## CaMg4Hf in P-6m2
PBE results
cell length a: 5.987 Å
cell length c: 9.535 Å
D_calc: 3.543 g cm⁻³
nearest-neighbor distance averaged over all atoms: 3.014 Å

## HfTi2VO8 in Pmmm, +1% uniaxial strain along [001]
PBE results
cell length a: 3.024 Å
cell parameter along the b axis: 6.599 Å
cell length c: 6.701 Å
D_calc: 5.627 g cm⁻³
nearest-neighbor distance averaged over all atoms: 1.970 Å
minimum distance from O to its nearest neighbors: 1.927 Å

## Co4 Nb1 Ti1 in Pmma, +2.4% isotropic strain within the (010) plane
PBEsol results
cell length a: 4.780 Å
cell parameter along the b axis: 4.584 Å
cell length c: 6.761 Å
D_calc: 8.441 g cm⁻³
nearest-neighbor distance averaged over all atoms: 2.455 Å
maximum first-shell Nb–neighbour separation r_max: 2.944 Å

## Co2 K1 O6 Y1 in P4/mmm
PBEsol results
cell length a: 5.400 Å
cell length c: 3.568 Å
D_calc: 5.456 g cm⁻³
nearest-neighbor distance averaged over all atoms: 1.998 Å